When electrons in rhombohedral Sn2AgTeS3 (space group R-3m, rhombohedral) is calculated with HSE06 + spin-orbit coupling, the Seebeck coefficient S at room temperature and doping concentration 1e+18 cm⁻³ is -441 uV/K, the Seebeck coefficient S at room temperature and doping concentration 1e+19 cm⁻³ is -283 uV/K, the Seebeck coefficient S at room temperature and doping concentration 1e+20 cm⁻³ is -153 uV/K and the Seebeck coefficient S at room temperature and doping concentration 1e+21 cm⁻³ is -36 uV/K.
We ran hybrid DFT (HSE06) on electrons in tetragonal AgHoTe2 (space group P-421m, tetragonal) and found that its Seebeck coefficient S at room temperature and doping concentration 1e+18 cm⁻³ is -484 uV/K, its Seebeck coefficient S at room temperature and doping concentration 1e+19 cm⁻³ is -293 uV/K, its Seebeck coefficient S at room temperature and doping concentration 1e+20 cm⁻³ is -137 uV/K and its Seebeck coefficient S at room temperature and doping concentration 1e+21 cm⁻³ is -48 uV/K.
We ran HSE06 + spin-orbit coupling on holes in monoclinic LiRbSO4 (space group P21/c, monoclinic) (remark: The holes are so heavy that they may hop rather than move in bands, which the calculation assumes) and found that its Seebeck coefficient S at room temperature and doping concentration 1e+18 cm⁻³ is 758 uV/K, its Seebeck coefficient S at room temperature and doping concentration 1e+19 cm⁻³ is 560 uV/K, its Seebeck coefficient S at room temperature and doping concentration 1e+20 cm⁻³ is 362 uV/K and its Seebeck coefficient S at room temperature and doping concentration 1e+21 cm⁻³ is 166 uV/K.
We ran r2SCAN + spin-orbit coupling on holes in orthorhombic LiB6C (space group Amm2, orthorhombic) and found that its Seebeck coefficient S at room temperature and doping concentration 1e+18 cm⁻³ is 511 uV/K, its Seebeck coefficient S at room temperature and doping concentration 1e+19 cm⁻³ is 320 uV/K, its Seebeck coefficient S at room temperature and doping concentration 1e+20 cm⁻³ is 152 uV/K and its Seebeck coefficient S at room temperature and doping concentration 1e+21 cm⁻³ is 59 uV/K.